Simulation summary

crystal & space group & case & theory & remark & result \\
\hline
AgAuI$_{2}$ & P6$_{3}$/mmc & - & PET-OMAD-S (machine-learned potential) & - & formation energy -0.1 eV atom⁻¹ \\
scheelite strontium tungsten oxide & - & +1.6% uniaxial strain along [110], other dimensions held & DFT (LDA) & - & theoretical min. direct gap 4.398 eV \\
Li4RaSb2 & R-3m & - & DFT (r2SCAN) & - & atomic volume 26 Å^3/atom \\
CsZnP & P$\bar{6}$m2 & - & DFT-PBEsol & doubtful & direction-averaged optical dielectric constant 8.497; polarization-averaged long-wavelength refractive index 2.915 \\